{"formula": "isolated Ti(ads) at step B (triangular microfacet) of Pd(111)", "xc": "transition-state theory on r2SCAN+rVV10 with PBEsol's prefactor", "remark": "this method missed its lab check on barriers; the adatom is metastable, as it's lower once it enters or rearranges the surface; the slab's magnetism may be an artefact; the prefactor is assumed, and may be tenfold off; only a scale, as the barrier is under 3 kT", "Γ_ex per path for step descent at 400 °C [s⁻¹]": 3.5e+11}
{"formula": "amorphous GaZnO_x (Ga/Zn = 5/1)", "case": "O atom (bonded to 3 Ga at 1.86 to 1.94 Å), melt-quench model no. 3, without defects", "xc": "HSE06 on r2SCAN geometries", "remark": "such values missed their lab check; a learned potential made the glass; the sign means little, as η is near 1", "electric quadrupole coupling constant C_Q of the O-17 nucleus [MHz]": 5.31}